Simulation summary

CoNi2Al3 in Cmmm
functional: DFT (PBEsol)
lattice constant a: 4.047 Å
lattice constant b: 12.15 Å
lattice constant c: 2.827 Å
density: 6.145 g/cm³
mean distance to the nearest neighbour: 2.460 Å
shortest distance between two atoms: 2.451 Å

YSc2GaN4 in R3m, neutral Y vacancy, 32-atom cell, from the pure elements
functional: PET-MAD-S 1.6+D3(BJ) (machine-learned potential)
defect formation energy: 8.00 eV

TiHfCN in P4mm
functional: DFT (LDA)
density of states within about 0.4 eV of the Fermi level: 0.272 states/eV per atom

ordered In0.5Al0.5P in P-4m2, #115, neutral phosphorus vacancy, simulation box of 32 atoms
functional: RPBE
largest spin moment on one atom: 0.230 μB

ZnInAlS4 in R3m, #160, tin replacing indium, 1-in-4 replacement
functional: PBEsol+D3(BJ)
remark: doubtful: it includes the strain energy of another functional's geometry
substitution energy: 0.78 eV

HfZrN(100) surface in Pmn2_1, #31, 6.6 Å slab
functional: PET-OMat-S (machine-learned potential)
surface energy: 2.09 J/m2

WN (tungsten mononitride) in P6_3mc, #186
functional: PET-OMat-S (machine-learned potential)
energy of formation: -0.18 eV/atom
lab value: WN (phase not stated): formation enthalpy = -24 kJ/mol

InAlO3 in R3m
functional: WC
mean electron mass: 0.27 m_e

Cs2LiSbI6 in Amm2, #38
functional: PET-OMat-S (machine-learned potential)
energy of formation: -1.10 eV/atom

ordered Hf0.5Zr0.5O2 in P-4m2, #115, neutral zirconium vacancy, simulation box of 24 atoms
functional: DFT (PBEsol)
calculated widest gap near the Fermi level: 3.052 eV
calculated gap between filled and empty levels: 0.162 eV

ilmenite-type manganese metastannate, neutral antisite tin on the manganese sublattice, simulation box of 40 atoms
functional: DFT (PBE)
mean outward shift of the defect site's first shell of neighbours: 0.111 Å
largest shift of a host atom: 0.194 Å

β-GaAlO3 in C2/m, #12, nitrogen replacing oxygen (next to 3 Al and 1 Ga), 5.56% N doping
functional: PBEsol+D3(BJ)
net spin moment of the cell: 1 μB
largest spin moment on one atom: 0.532 μB

MoSi3C4 in P-43m, #215
functional: DFT (PBE)
remark: not the ground state
density: 4.151 g/cm³
mean distance to the nearest neighbour: 1.937 Å
lattice constant a: 4.503 Å
mean distance from Si to its 4 nearest neighbours: 1.923 Å
mean distance from Mo to its 4 nearest neighbours: 2.036 Å

α-lithium aluminium oxide(11-20) surface, 8.5 Å slab
functional: revPBE
electron affinity: 2.07 eV

Al3B5N8 in Cm, #8, neutral aluminum vacancy (site 1 of 3), 32-site supercell, all Δμ = 0 relative to the elemental phases
functional: DFT (LDA)
remark: doubtful: it includes the strain energy of another functional's geometry
defect formation energy: 7.43 eV

AuCu3Sn4 in P-3m1, #164, germanium replacing tin (next to 3 Au and 3 Cu), 25% Ge doping
functional: WC
density of states within about 0.4 eV of the Fermi level: 0.334 states/eV per atom